First-principles data

Formula, Symmetry, System, Method, Remark, Result
amorphous gallium-zinc oxide (2:1 Ga:Zn), -, "O atom (bonded to 3 Ga; 3.93 Å from the defect) at an O vacancy (charge +2; the missing O was bonded to 3 Ga; nearest metals Ga at 2.1 Å, Ga at 2.1 Å, Ga at 2.6 Å, Ga at 2.8 Å and Zn at 2.9 Å)", DFT (r2SCAN), such values missed their lab check; a learned potential made the glass, C_Q (e²qQ/h) of ¹⁷O 5.29 MHz; quadrupolar asymmetry parameter η_Q 0.17
amorphous Ga-Zn oxide (Ga:Zn = 1:2), -, "O atom (bonded to 1 Ga and 3 Zn at 1.87 to 2.10 Å), defect-free, quenched sample 7", HSE06 on r2SCAN geometries, such values missed their lab check; a learned potential made the glass, C_Q (e²qQ/h) of ¹⁷O -2.79 MHz
anatase TiO2/GeO2 (001) superlattice, -, "2 then 1 cation planes, unstressed, s.g. C2/c, ideal-anatase setting with a ≤ b, monodomain, 0 K, at constant strain", DFT (LDA), the same calculation in r2SCAN+rVV10 missed its lab check, out-of-plane ε_r between E = ±1 MV/cm 15.1; out-of-plane polarisation induced by a field of 1 MV/cm 1.25 μC/cm2; energy storage density at 1 MV/cm perpendicular to the layers 0.63 J/cm³
TaAl3, I4/mmm, "D0₂₂, equal triaxial tensile loading", DFT (r2SCAN), -, three times the bulk modulus (3B) 430 GPa
the gas-phase ligand exchange SiH2ClCH3 + Al(CH3)3 → SiH2(CH3)2 + Al(CH3)2Cl, -, -, r2SCAN-D4//ωB97X-D3(BJ), not checked against measurements, heat of reaction ΔH at 298 K -75.3 kJ mol⁻¹
Ir(EtCp)(CO)2 + OH → Ir(cyclo[C(CHCH3)CHCHCHCH])(CO)2 + H2O (gas-phase abstraction), -, -, ωB97X-D3(BJ), -, distance between the C and H atoms of the reacting bond in the first reactant 1.10 Å; first-reactant Mayer bond order for the C–H bond that undergoes reaction 0.94; q_Hirshfeld(Ir) in the first reactant 0.04 e; net atomic charge on the first reactant's reaction-site C from Hirshfeld population analysis -0.07 e
sapphire (Al2O3), -, "C–Hf defect pair (CAl–HfAl), charge +1, spin 1/2, about C3 symmetry, nucleus: Al with 6 O at 1.84 to 1.96 Å, 2.95 Å from the atom with the most spin, mean of 3 alike", DD-PBE0 on HSE06 geometries, this charge is never the stable one, ²⁷Al nuclear quadrupole coupling constant (NQCC) 5.45 MHz; Voronoi spin population of the atom 0.003 electrons
AlN(10-10) surface with each top-layer Al capped by one NH2 and each top-layer N by one H, -, "loss peak (mostly the scissor of NH2 bonded to Al) in the infrared difference spectrum (after less before, reacting groups only, field normal to the surface, 20 cm-1 line width) of the step N-H* + N-Hf(NH2)3* → (N)2Hf(NH2)2* + NH3 (earlier: HfCl4 binds at N-H and loses Cl as HCl, then NH3 replaces the grafted group's Cl with NH2, releasing HCl (three times)), A_cell = 0.9 nm²", r2SCAN+rVV10, not checked against measurements; the product may have lower forms, "infrared (IR) absorption intensity lost per simulation cell, as for one line of the same height 21 km/mol"